trigonal RaIrNiSe6 [P312] (at the lattice parameters of RaIrPtSe6) was studied in r²SCAN, where its mean nearest-neighbor separation equals 2.514 Å and its average distance from the Ni site to its 6 nearest neighbors equals 2.378 Å.
PdTa2Ge2 [C2/m] (on the lattice of NiTa2Ge2) was studied in r²SCAN, where its mean nearest-neighbor separation equals 2.449 Å and its average distance from the Pd site to its 4 nearest neighbors equals 2.365 Å.